Simulation summary

Compound  Symmetry  Case  Method  Remark  Result
YAsTe  Pnma, #62  valence-band holes  r2SCAN + SOC  The undoped crystal's own electrons and holes change the coefficient by 10 μV/K or more up to 10²¹ per cm³ at 300 K, up to 10²¹ at 600 K and up to 10²¹ at 900 K, and the second set's often at heavier doping and lower temperature too. Those values, of which some even have their sign reversed, hang on the overlap, and on giving electrons and holes the same relaxation time. r2SCAN can close a real gap. HSE06 gives these bands no gap  Seebeck coefficient at 300 K (doping 1e+19 per cm³) -5 μV/K; Seebeck coefficient at 300 K (doping 1e+20 per cm³) -3 μV/K; Seebeck coefficient at 300 K (doping 1e+21 per cm³) 3 μV/K
CuCd2GaSe4  I-42m  holes  HSE06 + SOC  -  Seebeck coefficient at 300 K (doping 1e+18 per cm³) 527 μV/K; Seebeck coefficient at 300 K (doping 1e+19 per cm³) 331 μV/K; Seebeck coefficient at 300 K (doping 1e+20 per cm³) 153 μV/K; Seebeck coefficient at 300 K (doping 1e+21 per cm³) 56 μV/K
La2Be2GeO7  P-421m  electrons  HSE06 + SOC  -  Seebeck coefficient at 300 K (doping 1e+18 per cm³) -410 μV/K; Seebeck coefficient at 300 K (doping 1e+19 per cm³) -218 μV/K; Seebeck coefficient at 300 K (doping 1e+20 per cm³) -72 μV/K
hafnium pentatelluride  Cmcm, #63  valence-band holes  HSE06 + SOC  -  Seebeck coefficient at 300 K (doping 1e+18 per cm³) -7 μV/K; Seebeck coefficient at 300 K (doping 1e+20 per cm³) 70 μV/K
scrutinyite (plumbic oxide)  -  n-type carriers  HSE06 + SOC  -  Seebeck coefficient at 300 K (doping 1e+18 per cm³) -209 μV/K; Seebeck coefficient at 300 K (doping 1e+19 per cm³) -70 μV/K
Na6Ge2S7  C2/c, #15  n-type carriers  HSE06 + SOC  -  Seebeck coefficient at 300 K (doping 1e+20 per cm³) -56 μV/K; Seebeck coefficient at 300 K (doping 1e+21 per cm³) 15 μV/K
ZnS  P3m1  electrons  HSE06 + SOC  -  Seebeck coefficient at 300 K (doping 1e+18 per cm³) -286 μV/K; Seebeck coefficient at 300 K (doping 1e+19 per cm³) -114 μV/K; Seebeck coefficient at 300 K (doping 1e+20 per cm³) -29 μV/K
BiTeSe3  P21/m, #11  n-type carriers  HSE06 + SOC  -  Seebeck coefficient at 300 K (doping 1e+18 per cm³) 0 μV/K; Seebeck coefficient at 300 K (doping 1e+19 per cm³) 0 μV/K; Seebeck coefficient at 300 K (doping 1e+20 per cm³) 0 μV/K; Seebeck coefficient at 300 K (doping 1e+21 per cm³) -3 μV/K
Rb2Si2O5  C2/c  holes  r2SCAN + SOC  The holes are so heavy that they may hop rather than move in bands, which the calculation assumes  Seebeck coefficient at 300 K (doping 1e+21 per cm³) 128 μV/K
BaSr2Bi2 intermetallic  P-3m1, #164  valence-band holes  HSE06 + SOC  -  Seebeck coefficient at 300 K (doping 1e+21 per cm³) 57 μV/K
Li2Sb (lithium antimonide)  P-62c, #190  n-type carriers  HSE06 + SOC  -  Seebeck coefficient at 300 K (doping 1e+18 per cm³) 2 μV/K; Seebeck coefficient at 300 K (doping 1e+19 per cm³) 2 μV/K
Lu3ScO6 (lutetium scandium oxide)  R-3, #148  valence-band holes  HSE06 + SOC  -  Seebeck coefficient at 300 K (doping 1e+18 per cm³) 726 μV/K; Seebeck coefficient at 300 K (doping 1e+19 per cm³) 528 μV/K; Seebeck coefficient at 300 K (doping 1e+20 per cm³) 334 μV/K; Seebeck coefficient at 300 K (doping 1e+21 per cm³) 161 μV/K
Al2Se5 (aluminum selenide)  C2/m, #12  valence-band holes  HSE06 + SOC  -  Seebeck coefficient at 300 K (doping 1e+18 per cm³) 578 μV/K; Seebeck coefficient at 300 K (doping 1e+19 per cm³) 381 μV/K; Seebeck coefficient at 300 K (doping 1e+20 per cm³) 197 μV/K; Seebeck coefficient at 300 K (doping 1e+21 per cm³) 60 μV/K
Ca5Ga2As6 (calcium gallium arsenide)  Pbam, #55  valence-band holes  HSE06 + SOC  -  Seebeck coefficient at 300 K (doping 1e+21 per cm³) 7 μV/K
double perovskite UMgBa2O6  -  n-type carriers  r2SCAN + SOC  The undoped crystal's own electrons and holes change the coefficient by 10 μV/K or more up to 10¹⁸ per cm³ at 900 K, and the second set's often at heavier doping and lower temperature too. Those values hang on the gap, and on giving electrons and holes the same relaxation time. r2SCAN usually makes a gap too narrow. HSE06 gives these bands a gap of 3.63 eV; The electrons are so heavy that they may hop rather than move in bands, which the calculation assumes  Seebeck coefficient at 300 K (doping 1e+21 per cm³) -217 μV/K
BaMg2Pb2 intermetallic  P4/nmm, #129  n-type carriers  HSE06 + SOC  -  Seebeck coefficient at 300 K (doping 1e+18 per cm³) -18 μV/K; Seebeck coefficient at 300 K (doping 1e+19 per cm³) -18 μV/K; Seebeck coefficient at 300 K (doping 1e+20 per cm³) -14 μV/K; Seebeck coefficient at 300 K (doping 1e+21 per cm³) -5 μV/K
TiP-type HfAs  P63/mmc, #194  valence-band holes  r2SCAN + SOC  The undoped crystal's own electrons and holes change the coefficient by 10 μV/K or more up to 10²¹ per cm³ at 300 K, up to 10²¹ at 600 K and up to 10²¹ at 900 K, and the second set's often at heavier doping and lower temperature too. Those values, of which some even have their sign reversed, hang on the overlap, and on giving electrons and holes the same relaxation time. r2SCAN can close a real gap. HSE06 gives these bands no gap  Seebeck coefficient at 300 K (doping 1e+21 per cm³) -6 μV/K
CuBe2GaS4  I-42m  electrons  HSE06 + SOC  -  Seebeck coefficient at 300 K (doping 1e+18 per cm³) -517 μV/K; Seebeck coefficient at 300 K (doping 1e+19 per cm³) -322 μV/K; Seebeck coefficient at 300 K (doping 1e+20 per cm³) -146 μV/K; Seebeck coefficient at 300 K (doping 1e+21 per cm³) -45 μV/K
Rb2KInF6  I4/m  holes  HSE06 + SOC  The holes are so heavy that they may hop rather than move in bands, which the calculation assumes  Seebeck coefficient at 300 K (doping 1e+18 per cm³) 830 μV/K; Seebeck coefficient at 300 K (doping 1e+19 per cm³) 632 μV/K; Seebeck coefficient at 300 K (doping 1e+20 per cm³) 433 μV/K; Seebeck coefficient at 300 K (doping 1e+21 per cm³) 233 μV/K
diyttrium trisulfide  Pnma, #62  valence-band holes  r2SCAN + SOC  The undoped crystal's own electrons and holes change the coefficient by 10 μV/K or more up to 10¹⁸ per cm³ at 900 K, and the second set's often at heavier doping and lower temperature too. Those values hang on the gap, and on giving electrons and holes the same relaxation time. r2SCAN usually makes a gap too narrow. HSE06 gives these bands a gap of 1.44 eV  Seebeck coefficient at 300 K (doping 1e+21 per cm³) 32 μV/K
Ba2LaSnS5  Cmc21  electrons  HSE06 + SOC  -  Seebeck coefficient at 300 K (doping 1e+18 per cm³) 2 μV/K; Seebeck coefficient at 300 K (doping 1e+19 per cm³) 2 μV/K
Ag2CdSnS4 (silver cadmium tin sulfide)  Pm, #6  valence-band holes  HSE06 + SOC  -  Seebeck coefficient at 300 K (doping 1e+18 per cm³) 495 μV/K; Seebeck coefficient at 300 K (doping 1e+19 per cm³) 300 μV/K; Seebeck coefficient at 300 K (doping 1e+20 per cm³) 130 μV/K; Seebeck coefficient at 300 K (doping 1e+21 per cm³) 46 μV/K
TaNiTe5 (tantalum nickel telluride)  Cmcm, #63  valence-band holes  r2SCAN + SOC  The undoped crystal's own electrons and holes change the coefficient by 10 μV/K or more up to 10²¹ per cm³ at 300 K, up to 10²¹ at 600 K and up to 10²¹ at 900 K, and the second set's often at heavier doping and lower temperature too. Those values, of which some even have their sign reversed, hang on the overlap, and on giving electrons and holes the same relaxation time. r2SCAN can close a real gap. HSE06 gives these bands no gap  Seebeck coefficient at 300 K (doping 1e+18 per cm³) -2 μV/K; Seebeck coefficient at 300 K (doping 1e+19 per cm³) -2 μV/K
Cu2O  P21/m  holes  HSE06 + SOC  -  Seebeck coefficient at 300 K (doping 1e+18 per cm³) 423 μV/K; Seebeck coefficient at 300 K (doping 1e+19 per cm³) 232 μV/K; Seebeck coefficient at 300 K (doping 1e+20 per cm³) 83 μV/K; Seebeck coefficient at 300 K (doping 1e+21 per cm³) 38 μV/K
C11H9CuIN3O  P-1, #2  n-type carriers  r2SCAN + SOC  The undoped crystal's own electrons and holes change the coefficient by 10 μV/K or more up to 10¹⁸ per cm³ at 900 K, and the second set's often at heavier doping and lower temperature too. Those values hang on the gap, and on giving electrons and holes the same relaxation time. r2SCAN usually makes a gap too narrow. HSE06 gives these bands a gap of 2.62 eV  Seebeck coefficient at 300 K (doping 1e+21 per cm³) -72 μV/K
ordered Sn0.8Ge0.2Te0.8Se0.2  R3m, #160  n-type carriers  HSE06 + SOC  -  Seebeck coefficient at 300 K (doping 1e+21 per cm³) -38 μV/K
CaCu2F8  I422  holes  HSE06 + SOC  The holes are so heavy that they may hop rather than move in bands, which the calculation assumes  Seebeck coefficient at 300 K (doping 1e+21 per cm³) 180 μV/K
14H-carborundum  -  valence-band holes  r2SCAN + SOC  -  Seebeck coefficient at 300 K (doping 1e+18 per cm³) 602 μV/K; Seebeck coefficient at 300 K (doping 1e+19 per cm³) 405 μV/K; Seebeck coefficient at 300 K (doping 1e+20 per cm³) 213 μV/K; Seebeck coefficient at 300 K (doping 1e+21 per cm³) 71 μV/K
CaBi2Te4  R-3m  holes  HSE06 + SOC  -  Seebeck coefficient at 300 K (doping 1e+21 per cm³) 17 μV/K
nevskite (bismuth monoselenide)  -  n-type carriers  HSE06 + SOC  -  Seebeck coefficient at 300 K (doping 1e+21 per cm³) -21 μV/K
MgScO(BO3)  Pnma  electrons  HSE06 + SOC  -  Seebeck coefficient at 300 K (doping 1e+18 per cm³) -618 μV/K; Seebeck coefficient at 300 K (doping 1e+19 per cm³) -421 μV/K; Seebeck coefficient at 300 K (doping 1e+20 per cm³) -228 μV/K; Seebeck coefficient at 300 K (doping 1e+21 per cm³) -66 μV/K
Sb4S3  R-3m, #166  valence-band holes  r2SCAN + SOC  The undoped crystal's own electrons and holes change the coefficient by 10 μV/K or more up to 10²⁰ per cm³ at 300 K, up to 10²¹ at 600 K and up to 10²¹ at 900 K, and the second set's often at heavier doping and lower temperature too. Those values, of which some even have their sign reversed, hang on the overlap, and on giving electrons and holes the same relaxation time. r2SCAN can close a real gap. HSE06 gives these bands no gap  Seebeck coefficient at 300 K (doping 1e+21 per cm³) -9 μV/K